First-principles data

1. reaction Ti(N(CH3)2)4(g) + 13 AlH(CH3)2(g) → Al3Ti(s) + 4 Al(N(CH3)2)(CH3)2(g) + 6 Al(CH3)3(g) + 13/2 H2(g): rev-vdW-DF2 (remark: this method missed its lab check, putting depositions too far uphill) ΔE_elec of reaction -7.27 eV, Gibbs free energy of reaction at 200 °C and 1 bar partial pressure of each gas -6.94 eV, Gibbs free energy of reaction at 300 °C and 1 bar partial pressure of each gas -6.96 eV, Gibbs free energy of reaction at 400 °C and 1 bar partial pressure of each gas -6.96 eV
2. 1T-HfS2 (space group P-3m1), Ge on S's site: r2SCAN+rVV10 (remark: the spin is unsure) number of singly occupied orbitals in the +4 charge state 0.0, number of singly occupied orbitals in the 0 charge state 2, number of singly occupied orbitals in the -1 charge state 1, number of singly occupied orbitals in the -2 charge state 0.0, m_loc(Ge), q = 0, PAW-sphere projection 0.55 μ_B, m_loc(Ge), q = -1, PAW-sphere projection 0.29 μ_B
3. wurtzite GaN with Sc on 33.3% of the cation sites, stress-free, one quasi-random Ga32Sc16N48 cell: r2SCAN+rVV10 effective coordination number (ECN) of Ga 4.0, mean bond distance of Ga to its bonded neighbours 1.959 Å, effective coordination number (ECN) of Sc 4.0, mean bond distance of Sc to its bonded neighbours 2.077 Å, effective coordination number (ECN) of N 3.9, mean bond distance of N to its bonded neighbours 1.991 Å
4. alpha-quartz silicon dioxide (space group P3₂21), As–F complex (As(Si)–Fᵢ), charge -1, spin 1/2, about C1 symmetry, nucleus: O with 1 Si at 1.60 Å and 1 As at 1.86 Å, 1.86 Å from the atom with the most spin: r2SCAN on HSE06 geometries (remark: this charge is never the stable one) CQ(¹⁷O) -6.02 MHz, spin-up minus spin-down electron count in the atom's Voronoi cell 0.131 electrons
5. vacancy-compensated La-doped Pca2₁ HfO₂, La on 6.25% of cation sites and vacancies on 1.56% of O sites, (001) film at -1% biaxial strain, one quasi-random Hf30La2O63 cell: LDA (remark: not checked against measurements) cell parameter a 5.159 Å, unit-cell parameter b 4.953 Å, c lattice parameter 5.079 Å
6. the gas-phase dissociative ionization e⁻ + CHF2 → CF2⁺ + H + 2 e⁻: r2SCAN-D4//ωB97X-D3(BJ) (remark: not checked against measurements) thermodynamic energy threshold E_thr at 0 K 13.98 eV
7. aqueous conversion of [NbO(H3SiO4)(OH)3(H2O)]⁻ (octahedral, singlet, ligand bound by 1 O, protonated at O ×3) to [NbO(H3SiO4)(OH)3]⁻ (square pyramidal, singlet, ligand bound by 1 O, protonated at O ×3), balanced by liquid water; ligand, in any protonation state: silicate: ωB97M-V/SMD//B3LYP-D4 with 12 explicit outer waters and a learned potential's vibrations (remark: not checked against measurements; unsure by about 10 kJ/mol) standard Gibbs energy change at 25 °C 7.0 kJ mol⁻¹
8. oxygen vacancy (V_O) close to the interface between amorphous SiO₂ and amorphous InGaZnO₄, 0.3 Å into the amorphous SiO2 from interface 1, total charge +1, reaction: H in the O vacancy → the vacancy + H on a nearby anion: HSE06 (remark: one path at one site in one model; not checked against measurements) Ea,fwd 1.82 eV, reverse reaction barrier 1.31 eV, energy of reaction (final minus initial state) 0.51 eV
9. gas-phase dissociative electron attachment e⁻ + AcOtBu → OtBu⁻ + CH3CO, parent molecule: tert-butyl acetate: r2SCAN-D4//ωB97X-D3(BJ) (remark: not checked against measurements) thermodynamic energy threshold E_thr at 0 K 2.28 eV
10. rocksalt-phase GaN, O on 6.25% of anion sites, compensating cation vacancies on 2.08% of cation sites, stress-free, Ga47N45O3 cell: PBEsol (remark: not checked against measurements) cell parameter a 4.221 Å
11. monoclinic HfO₂, space group P21/c, with Al on 6.25% and Nb on 6.25% of cation sites, clamped to the polar phase's (001) plane at -2% biaxial strain, in its own lowest orientation, one quasi-random Hf28Al2Nb2O64 cell: LDA (remark: not checked against measurements) orientationally averaged static dielectric constant, clamped cell 17.7, strain-clamped static relative permittivity normal to the film, longest cell axis out of plane and unique twofold axis in plane 15.0, mean optical dielectric constant 5.09, lowest principal clamped static permittivity ε^S 14.7, ε2^S (static, ε1^S ≤ ε2^S ≤ ε3^S, principal values) 18.9, largest eigenvalue of the static dielectric tensor at fixed strain 19.5
12. aluminium nitride (AlN), Ge on the N site (GeN), net spin 1 μB at charge +4 and 2 μB at charge +3: HSE06 + one-dimensional multiphonon theory (remark: one charge is never the lowest (negative U); an unsure charge correction; the repulsion is overstated; depends on where the coupling is taken; such values missed their lab check badly, and real capture can be far faster) hole-capture cross section of the +3 charge state at 300 K, direct multiphonon process 2.3e-22 cm², hole-capture cross section of the +3 charge state at 150 K, direct multiphonon process 1.5e-24 cm², hole-capture cross section of the +3 charge state at 450 K, direct multiphonon process 2.5e-21 cm², hole trapping coefficient at 300 K via direct multiphonon emission, trap charge state +3 prior to capture 2.2e-15 cm³/s, Ea(σp) near 300 K, q = +3 before capture 0.16 eV
13. an isolated pair of neutral Be and N atoms, lowest electronic state found, the interaction energy over the bare nuclei's repulsion: scalar-relativistic r2SCAN (remark: not checked against measurements) screening function at r = 0.6 Å 0.0808, screening function at r = 0.7 Å 0.0609, screening function at r = 0.8 Å 0.0414, screening function at r = 0.9 Å 0.0245, screening function at r = 1 Å 0.0123, screening function at r = 1.1 Å 0.00427
14. SOCl2 adsorbed on bare Ru(0001), coverage 0.99 per nm², reacted: split into SO (on Ru) and 2 × Cl (on Ru), 2 S-Cl bonds opened: r2SCAN+rVV10 shortest Cl(adsorbate)-Ru(surface) bond length 2.45 Å, shortest S(adsorbate)-Ru(surface) bond length 2.31 Å, shortest O(adsorbate)-Ru(surface) bond length 2.05 Å
15. reaction of adsorbed Zn(C₂H₅) with adsorbed MoO₂I₂ to form adsorbed Zn(C₂H₅)I and MoO₂I on Mo(110): harmonic transition-state theory on optB88-vdW//rev-vdW-DF2 (remark: the same calculation in rev-vdW-DF2 missed its lab check on barriers; close to its periodic image, so may depend on the cell's size; no saddle, and the path may rise further; a reactant or product has no intact minimum) log10 of the forward rate constant in s⁻¹ at 200 °C, per site at unit coverages 5.5, log10 of the forward rate constant in s⁻¹ at 300 °C, per site at unit coverages 6.7, log10 of the forward rate constant in s⁻¹ at 400 °C, per site at unit coverages 7.4
16. InGaZnO4 (space group P2/m), interstitial H next to interstitial O, Ga and Zn ordered in rows, charge 0, spin 1/2, about C1 symmetry, nucleus: O with 1 H at 0.97 Å, 1 Ga at 1.86 Å and 2 Zn at 1.97 to 2.20 Å, part of the defect, 2.23 Å from the atom with the most spin: HSE06 (remark: this charge is never the stable one) oxygen-17 hyperfine interaction tensor eigenvalue closest to zero -15.7 MHz, ¹⁷O principal hyperfine coupling constant (middle by magnitude) -16.0 MHz, largest-magnitude principal value of the ¹⁷O hyperfine tensor -86.7 MHz, core correction A1c to the ¹⁷O Fermi-contact hyperfine coupling 19.4 MHz
17. 1,3-dimethylimidazol-2-ylidene adsorbed on bare α-MoO3(010), coverage 0.77 per nm², intact: RPBE-D3//r2SCAN+rVV10 (remark: its spin isn't that in which it was relaxed; the program warned about an electronic state) adsorption energy, negative when adsorption is favourable -2.11 eV
18. vacant O site in amorphous In–Ga oxide (In:Ga = 1:2), mean over 6 sites with 3 Ga around the O site, Fermi level at the conduction band minimum, against ½O2: HSE06 (remark: a learned potential made the glass; not checked against measurements) formation energy in charge state +2 3.68 eV
19. amorphous oxide with a metal composition of In:Ga:Zn = 2:3:1, Ga atom (bonded to 4 O; 3.34 Å from the defect) at interstitial H (charge -1; as a hydroxyl; nearest metals Ga at 2.5 Å, Ga at 2.7 Å, In at 2.8 Å, In at 3.0 Å and Ga at 3.2 Å): LAK on r2SCAN geometries (remark: such values missed their lab check; a learned potential made the glass; it may ionize in a larger cell; metals trap two of the electrons, and in HSE06 such forms are almost never as stable as charge +1) ⁷¹Ga quadrupolar coupling constant C_Q 11.9 MHz
20. otherwise H-covered 4H-SiC(0001) with bilayer steps, reaction SiHCl(g) → SiHCl* (addition to dangling bonds; the Si atom bridges the two sites) at two neighbouring atoms of a step's edge (bare C and bare C), 2.62 nm² cell: r2SCAN+rVV10 (remark: this method missed its lab check on barriers; a spin crossing wasn't calculated) ΔE‡ (from the adsorbed state) 0.07 eV, apparent activation energy (TS relative to the separated reactants) -3.25 eV, activation energy of the reverse reaction 0.27 eV
21. amorphous oxide with a metal composition of In:Ga:Zn = 2:1:1, Ga atom (bonded to 5 O; 3.88 Å from the defect) at an O vacancy holding two H (charge +2; as one H on metal and a hydroxyl; the missing O was bonded to 1 In, 1 Ga and 2 Zn; nearest metals In at 1.8 Å, Zn at 2.0 Å, Zn at 2.2 Å, Ga at 2.4 Å and Zn at 3.6 Å): LAK on r2SCAN geometries (remark: such values missed their lab check; a learned potential made the glass) ⁷¹Ga quadrupolar coupling constant C_Q 15.0 MHz
22. sapphire (aluminium oxide), Mg–vacancy complex (MgAl–VO), in its lowest form at each charge: DD-r2SCAN (remark: not checked against measurements) E(0/-) - E_VBM 5.86 eV, ∂(ε(0/-1) − E_VBM)/∂P -2 meV/GPa, d[EC − ε(0/-1)]/dP 53 meV/GPa
23. RuH₂(PF₃)₄* ⟶ RuH(PF₃)₄* + H* dissociation on the mixed Ru/Si-terminated (110) facet of RuSi (CsCl type): harmonic transition-state theory on RPBE//rev-vdW-DF2 (remark: the reactant is unbound in this method, so this means little) log10(k1/s⁻¹), forward step, T = 200 °C 9.1, log10(k1/s⁻¹), forward step, T = 300 °C 9.8, log10(k1/s⁻¹), forward step, T = 400 °C 10.2
24. amorphous In-Zn oxide (In:Zn = 1:3), Zn atom (bonded to 4 O; 3.92 Å from the defect) at interstitial H (charge -1; as H on metal; nearest metals Zn at 1.7 Å, Zn at 1.7 Å, Zn at 2.5 Å, Zn at 2.7 Å and Zn at 2.8 Å): HSE06 on r2SCAN geometries (remark: such values missed their lab check; a learned potential made the glass; usually not the lowest form at this charge) ⁶⁷Zn quadrupole coupling C_Q (eQV_zz/h) 15.2 MHz
25. bare NiAl(110), Si atom (bonded to F and 3 C) of intact adsorbed SiMe3F, coverage 1.08 per nm²: RPBE ΔSCF on r2SCAN+rVV10 geometries (remark: not checked against measurements; the hole is probably overscreened in this small cell) core-level Si 2p3/2 binding-energy shift (relative to Si bonded to F and 3 C in gaseous SiMe3F, after adding the adsorbate-free surface's work function) -0.21 eV
26. amorphous oxide with a metal composition of In:Ga:Zn = 1:2:1, O atom (bonded to 1 Ga and 2 Zn; 3.72 Å from the defect) at interstitial H (charge +1; as a hydroxyl; nearest metals Zn at 2.5 Å, Zn at 2.5 Å, Zn at 2.5 Å, Ga at 3.2 Å and Ga at 3.2 Å): r2SCAN (remark: such values missed their lab check; a learned potential made the glass) C_Q (e²qQ/h) of ¹⁷O 3.11 MHz, quadrupolar asymmetry parameter ηQ 0.43
27. amorphous HfO₂ capacitor with TiN(001) electrodes, O atom (bonded to 3 Hf at 2.15 to 2.21 Å and 1 Ti at 2.21 Å; 2.2 Å into the amorphous HfO2 from the electrode's outer plane) in a stack: r2SCAN (remark: one small model of the interface; the stack has a lower, rebuilt form) ground-state Bader charge of O -1.40 e, increase in electron population on the core-hole atom from states within about 1 eV of the Fermi energy 0.00
28. gas-phase reaction Al(OtBu)3 + NH3 → Al(NH2)(OtBu)2 + tBuOH: PBE0-D3(BJ) (remark: not checked against measurements) heat of reaction at 298 K (ΔH, negative if exothermic) 48.1 kJ mol⁻¹, reaction entropy at 298 K and 1 bar 48 J/(mol K)
29. reactant complex of the gas-phase ligand exchange Ni(CH2CHCH2)Cp + AlI3 → NiCpI + Al(CH2CHCH2)I2, singlet: ωB97X-D3(BJ) d(Al–C) for the bond formed by the reaction 2.21 Å, Mayer bond order of the Al–C bond formed in the reaction 0.61
30. bixbyite In2O3 (space group Ia-3), Pd on In's site, in its lowest form at each charge: r2SCAN (remark: not checked against measurements) relaxation volume ΔV_rel of the 0 charge state -3.2 Å^3
31. inward diffusion of O at the Cu(110) surface, 1.8 O atoms/nm², from its most stable site up to 2.15 Å deep to that 2.15 to 4.3 Å deep: rev-vdW-DF2 + harmonic transition-state theory lg(k/s⁻¹) at 200 °C 5.6, lg(k/s⁻¹) at 300 °C 6.8, lg(k/s⁻¹) at 400 °C 7.7
32. clean surface of amorphous HfO₂, ligand transfer O* + Hacac → O-H* + acac*, which hands acac to a top Hf atom (originally bonded to 5 O), 1.19 nm² cell: r2SCAN+rVV10 (remark: not checked against measurements; one patch of a glass that a learned potential made) pre-reaction adsorption energy, negative for a bound state -1.93 eV, reaction energy relative to the separated reactants -3.16 eV